crystal; space group; method; lowest optical phonon at the zone centre (negative if imaginary) [cm⁻¹]
Co3CuTe4; P2/m; MACE-MPA-0 (machine-learned potential); 44.29